LiO$_{10}$V$_{4}$ [P1] by r2SCAN+U -> E$_{hull}$ 50 meV per atom, crystallographic density D$_{x}$ 2.93 g/cm^3